Simulation summary

| compound | symmetry | case | functional | remark | result |
|---|---|---|---|---|---|
| neutral complex [VO(C4H4O6)(OH)(H2O)2] in water | - | distorted octahedral, singlet, ligand bound by 1 alcohol O and 1 carboxyl O, protonated at alcohol O and carboxyl O; ligand, in any protonation state: L-tartrate | ωB97M-V/SMD//B3LYP-D4 with no outer waters | - | Wiberg bond index (WBI) of the V–O(alcohol) bond to the ligand 0.86; Wiberg bond order between vanadium and the coordinated carboxyl oxygen 0.45; vanadium–oxo Wiberg bond order (WBO) 2.08; WBO(V–OH) 0.98; lowest V–H2O bond order (Wiberg) 0.10; highest Wiberg bond index (WBI) between V and a coordinated water molecule 0.31 |
| orthorhombic Hf0.5Zr0.5O2 between TiN(111) electrodes with 5.6 more O per nm² | - | O atom (bonded to 2 Ti at 2.22 to 2.26 Å, 2 Hf at 2.26 Å and 1 La at 2.44 Å; bonded to the added La; 1.6 Å into the orthorhombic Hf0.5Zr0.5O2 from the electrode's outer plane that the polarization points towards) at La on Ti's site (0.3 Å outside the electrode's outer plane that the polarization points towards) in a stack | r²SCAN ΔSCF | atoms' shifts narrowly missed their lab check; one small model of the interface; the oxide has a head-to-head domain wall; the shift's zero is unsure by a few tenths of an eV | oxygen 1s binding-energy shift relative to the mean line of defect-free orthorhombic Hf0.5Zr0.5O2 atoms 3 to 5.5 Å from the metal -0.70 eV |
| GaN in the flat-layer P6_3/mmc-type hexagonal structure (planarity imposed), with Mg on 6.25% and W on 2.08% of cation sites | - | stress-free, one quasi-random Ga44Mg3WN48 cell | r2SCAN | not checked against measurements | ΔE vs. wurtzite (B4) 420.0 meV per formula unit |
| decomposition of CH3CH2CH3* into CH3CHCH3* and H* over Ni/Si-terminated NiSi(010) (lattice constants ordered b < a < c) | - | - | harmonic transition-state theory on rev-vdW-DF2 | this method missed its lab check on barriers | log10 of the forward rate constant in s⁻¹ at 200 °C 0.7; log10 of the forward rate constant in s⁻¹ at 300 °C 2.6; log10 of the forward rate constant in s⁻¹ at 400 °C 4.0; log10 of the reverse rate constant in s⁻¹ at 300 °C, per site at unit coverages -1.3; base-10 logarithm of the reactive sticking coefficient at 300 °C -9.9 |
| Mn_i in amorphous HfSiO4 | - | mean over cells' lowest sites | DD-PBE0 on r²SCAN geometries | not checked against measurements; a learned potential made the glass; charge or spin leaves the guest in some cells; this method may prefer other sites | transition level ε(4+/3+) measured from the VBM 0.59 eV |
| gaseous ZrCl4(SMe2) | - | name: tetrachloro(dimethyl sulfide)zirconium | G0W0@ωB97X-D3(BJ)//ωB97X-D3(BJ) | not checked against measurements | ionisation energy of occupied level 13, counted from the highest, degenerate levels grouped 20.7 eV; ionisation energy of occupied level 14, counted from the highest, degenerate levels grouped 23.8 eV; ionisation energy of occupied level 15, counted from the highest, degenerate levels grouped 24.1 eV; ionisation energy of occupied level 16, counted from the highest, degenerate levels grouped 24.5 eV; ionisation energy of occupied level 17, counted from the highest, degenerate levels grouped 26.2 eV; ionisation energy of occupied level 18, counted from the highest, degenerate levels grouped 38.5 eV |
| cluster of 2 zinc atoms on the otherwise adsorbate-free (110) face of rutile TiO2 | - | unreacted with the surface | r²SCAN+rVV10 | this method missed its lab check; depends on the slab's thickness | ΔE(upright or heaped − flat-lying) 0.64 eV |
| cleavage of the Ge–Ge bond in the Ge cluster model Ge(OH)2F-GeH3 by aqueous HF2⁻ | - | 3 further explicit waters, etchant at 1 mol/L, associative path | ωB97M-V/SMD//B3LYP-D4 | this method missed its lab check; the vibrations don't confirm a saddle | electronic energy ΔE of the first TS (formation of the germanium-fluorine bond) with the isolated reactants as zero -37.3 kJ mol⁻¹ |
| gaseous Ge(NH2)(dmamp) | - | name: amido(1-dimethylamino-2-methyl-2-propoxo)germanium | ωB97M-V//ωB97X-D3(BJ) | not checked against measurements; the ion is at best metastable | vertical detachment energy of the rearranged anion 0.57 eV |
| indium gallium oxide (amorphous, 2 In per 1 Ga) | - | In atom (bonded to 6 O; 3.98 Å from the defect) at an O vacancy holding one H (charge +1; as H on metal; the missing O was bonded to 4 In; nearest metals In at 2.1 Å, In at 2.1 Å, In at 2.4 Å, In at 2.5 Å and Ga at 3.4 Å) | LAK on r²SCAN geometries | such values missed their lab check, which had only other elements; a learned potential made the glass | C_Q(¹¹⁵In) -236 MHz |
| wurtzite GaN with 4.17% Be and 4.17% Hf on the cation sublattice | - | stress-free, one quasi-random Ga44Be2Hf2N48 cell | PBEsol | the same calculation in r2SCAN+rVV10 missed its lab check | optical dielectric constant normal to the c-axis 5.91; ε∞,∥ 6.11 |
| uncovered (110) face of tungsten | - | C atom (in C6H14N; bonded to H, N and 2 C; one of 2 alike) of the adsorbed product of the step SiH3(NiPr2) → SiH3* + NiPr2*, coverage 0.88 per nm² | r²SCAN+rVV10 | the product may have lower forms | d(C–H) 1.12 Å; d(C–N) 1.50 Å; smallest bond length d(C–C) 1.52 Å; longest C–C bond 1.53 Å; Δz above the uppermost heavy atom of the adsorbate-free surface 2.7 Å |
| crystalline CuBr | F-43m | etch reaction CuBr(s) + 2 CO(g) → CuBr(CO)2(g) | r²SCAN+rVV10 | - | ΔE_rxn per atom removed (overall reaction) -0.24 eV |
| indium gallium oxide (amorphous, 1 In per 5 Ga) | - | Ga atom (bonded to 4 O; 3.80 Å from the defect) at an O vacancy (charge 0; the missing O was bonded to 3 Ga; nearest metals Ga at 1.4 Å, Ga at 1.8 Å, Ga at 2.2 Å, Ga at 3.4 Å and Ga at 3.4 Å) | HSE06 on r²SCAN geometries | such values missed their lab check; a learned potential made the glass | ⁷¹Ga quadrupolar coupling constant C_Q 29.4 MHz |
| a-In–Ga–Zn–O with cation ratio In:Ga:Zn = 3:1:1 | - | O atom (bonded to 3 In and 1 Ga; 3.33 Å from the defect) at an O vacancy with one H 4.0 Å away (charge -1; as H on metal; the missing O was bonded to 2 In and 2 Zn; the metals nearest to the vacant site are Ga at 1.6 Å, In at 1.6 Å, Zn at 2.1 Å, Ga at 3.2 Å and Zn at 3.4 Å) | HSE06 on r²SCAN geometries | such values missed their lab check; a learned potential made the glass; it may ionize in a larger cell; metals trap two of the electrons, and in HSE06 such forms are almost never as stable as charge +1 | NQCC C_Q for ¹⁷O -2.85 MHz |
| orthorhombic RhSi | Pnma | vacancy-mediated Ag diffusion, on Rh's site, paired with a vacancy of Rh, axes b < a < c | PBEsol on r²SCAN geometries | the same calculation in r2SCAN missed its lab check; an upper bound | Q at fixed vacancy concentration 2.75 eV |
| zircon-type ZrSiO4 | - | oxygen–silicon divacancy, charge -3, spin 1/2, about Cs symmetry, nucleus: O with 1 Si at 1.60 Å and 2 Zr at 2.12 to 2.26 Å, 5.82 Å from the atom with the most spin | r²SCAN on HSE06 geometries | in a test radical the isotropic part was over 25% off the all-electron value | a_iso(¹⁷O) -10.6 MHz; axial component of the ¹⁷O hyperfine tensor, (A∥ − A_iso)/2 -0.95 MHz |
| gas-phase ligand exchange Ru(CH3)Cp(CO)2 + Al(CH3)3 → Ru(CH3)2(CO)2 + Al(CH3)2Cp | - | - | PW6B95-D3(BJ)//ωB97X-D3(BJ) | not checked against measurements | 298 K reaction enthalpy 196.2 kJ mol⁻¹ |
| product complex for the gas-phase protonolysis reaction ReF6 + H2O2 → Re(OOH)F5 + HF | - | doublet | ωB97M-V//ωB97X-D3(BJ) | not checked against measurements; strong spin-orbit coupling is left out | enthalpy relative to the separated reactants at 298 K -62.6 kJ mol⁻¹ |
| Mg-substituted polar orthorhombic Hf0.5Zr0.5O2 with Mg on 3.12% of cation sites and 1.56% of the O sites vacant to compensate it | - | clamped to the polar phase's (001) plane at +1% biaxial strain, in its own lowest orientation, one quasi-random Zr16Hf15MgO63 cell | PBEsol | not checked against measurements | shortest lattice parameter of the pseudocubic cell 5.009 Å; second-longest pseudocubic lattice parameter 5.083 Å; longest edge of the pseudocubic cell 5.286 Å |
| the reaction SiH3Cl* → SiH2Cl* + H* on Co/Si-terminated CoSi(100) precovered with 13.7 Si per nm² | - | 1.17 nm² cell | r²SCAN+rVV10//rev-vdW-DF2 | the same calculation in rev-vdW-DF2 missed its lab check on clean surfaces' barriers; the slab's lower magnetic state isn't used; it binds differently on the clean surface | difference in gas-referenced transition-state energy between the covered and clean surfaces (covered − clean) 1.54 eV |
| surface reaction of adsorbed Al(CH3)2Cl2 with adsorbed Cu, giving adsorbed Al(CH3)Cl2 and Cu(CH3), on the mixed Al/Cu-terminated (001) face of η2-CuAl with axes ordered b < c < a | - | - | harmonic transition-state theory on rev-vdW-DF2 | this method missed its lab check on barriers; the saddle is only one stage's, and another may be higher; DFT didn't follow the whole path | log10 of the forward reaction rate per site in s⁻¹ at unit coverages and 200 °C 4.4; log10 of the forward reaction rate per site in s⁻¹ at unit coverages and 300 °C 5.7; log10 of the forward reaction rate per site in s⁻¹ at unit coverages and 400 °C 6.6; log10 of the reverse rate constant in s⁻¹ at 300 °C, per site at unit coverages 0.8 |
| bare AlAs(110) | - | reaction As4(g) → As4* (adsorption of a growth species), 1.36 nm² cell | HSE06-D3(BJ)//r²SCAN+rVV10 | its k-points omit Γ, so the gap may be too wide | theoretical surface-state-inclusive gap of the thin slab before adsorption 2.20 eV; HOMO energy of the slab before adsorption vs. vacuum -6.00 eV; bottom of the unoccupied states of the slab before adsorption, relative to the vacuum level -3.80 eV; theoretical gap of the thin slab including surface states, with the molecule adsorbed 2.12 eV; top of the occupied states of the slab with the molecule adsorbed, relative to vacuum -5.46 eV; lowest unoccupied state of the adsorbate-covered slab, relative to E_vac -3.34 eV |
| gas-phase MoI4···SiH(CH3)3 adduct formed prior to ligand exchange to MoHI3 and SiI(CH3)3 | - | triplet | ωB97M-V//ωB97X-D3(BJ) | not checked against measurements | enthalpy relative to the separated reactants at 298 K -40.8 kJ mol⁻¹ |
| gallium zinc oxide (amorphous, 1 Ga per 1 Zn) | - | O atom (bonded to 2 Ga and 1 Zn at 1.82 to 2.06 Å), defect-free, quenched sample 4 | LAK on r²SCAN geometries | such values missed their lab check; a learned potential made the glass | NQCC C_Q for ¹⁷O 5.65 MHz |
| adsorbed Ir(CH2CHCH2)3 on Ir(211) with preadsorbed CH2CHCH2 at 2.2 per nm² | - | 1.82 nm² cell | RPBE//rev-vdW-DF2 | the same calculation in rev-vdW-DF2 missed its lab check on clean surfaces | ΔE_ads (negative for stable adsorption) 1.09 eV; ΔΔE_ads vs. clean surface (positive = weaker binding) 3.95 eV |
| the gas-phase protolysis Al(CH3)Cl2 + HCl → AlCl3 + CH4 | - | - | ωB97X-D3(BJ) | - | length of the newly formed Al–Cl bond in the first product 2.07 Å; Mayer bond order of the new Al-Cl bond in the first product 1.27; Al Hirshfeld charge (first product) 0.54 e; length of the newly formed H–C bond in the second product 1.10 Å; Mayer's bond order for the new hydrogen-carbon bond in the second-listed product 1.00 |
| 4H-SiC | - | Cl replacing C neighboring vanadium replacing Si, 4H polytype, charge -1, spin 3/2, on the hexagonal site of C and the hexagonal site of Si, about Cs symmetry, nucleus: C with 4 Si at 1.87 to 1.89 Å, 3.3 Å from the atom with the most spin | DD-PBE0 on HSE06 geometries | - | ¹³C Fermi contact term a 6.31 MHz; ¹³C anisotropic hyperfine parameter b (A∥ = a + 2b) 1.09 MHz; Voronoi spin population of the atom 0.029 electrons |
| zircon-type HfSiO4 | - | N replacing O neighboring a Si-on-Hf antisite defect, charge 0, spin 1/2, about Cs symmetry, nucleus: Si with 3 O at 1.63 to 1.64 Å and 1 N at 1.78 Å, 1.78 Å from the atom with the most spin | PBEsol on HSE06 geometries | the isotropic part lacks core polarization | isotropic hyperfine interaction with the ²⁹Si nucleus 29.3 MHz; ²⁹Si anisotropic hyperfine parameter b (with A∥ = a + 2b) 1.14 MHz |
| a-In–Ga–Zn–O with cation ratio In:Ga:Zn = 1:1:4 | - | O atom (bonded to 1 In, 1 Ga and 2 Zn at 1.88 to 2.35 Å), defect-free, quenched sample 6 | r²SCAN with semicore states | such values missed their lab check; a learned potential made the glass; the sign means little, as η is near 1 | NQCC C_Q for ¹⁷O 3.01 MHz |
| tungsten 6-mer on clean hexagonal La2O3(0001) | - | lowest heaped or upright form | r²SCAN+rVV10 | - | shortest intracluster W–W distance 2.39 Å; minimum distance to surface O atoms 2.02 Å; Bader charge transfer from the cluster to the support (positive when the cluster loses electrons) 0.35 e; cluster net spin magnetic moment from Hirshfeld analysis 1.5 μB; adhesion energy of the cluster to the support, without cluster relaxation energy (positive = attractive) 7.45 eV |
| cubic BAs | F-43m | Ti on B's site, neutral, 1 unpaired electron, Ti relaxed off the site, like an interstitial beside a vacancy | PBEsol (partly with r²SCAN force constants) + T-matrix | not checked against measurements; leaves out scattering by the defect's spin or reorientation; rough, as its electronic state depends on the k-points; sensitive to a small gap between the defect's levels | lowest phonon scattering resonance frequency (sharp or broad) from phase-shift analysis 2.3 THz |